DFT results

compound; system; theory; remark; result
V_O near the a-SiO2/a-InGaZnO4 interface; 4.2 Å into the amorphous InGaZnO4 from interface 1, at a site bonded to 1 Ga + 2 In; TASK; "one site in one model; a metastable level in HSE06; the glass itself may hold the carrier; not converged with the cell's size; the same calculation in HSE06 missed its lab check"; thermodynamic transition level ε(+1/0) relative to the valence band maximum of amorphous InGaZnO4 1.49 eV
Mg_Ga point defect close to the interface of amorphous Al2O3 on amorphous InGaZnO4; 2.3 Å into the amorphous InGaZnO4 from interface 1; TASK; "one site in one model; the glass itself may hold the carrier; includes a wider rearrangement of the stack; the same calculation in HSE06 missed its lab check"; thermodynamic transition level ε(+1/-1) relative to the valence band maximum of amorphous InGaZnO4 0.32 eV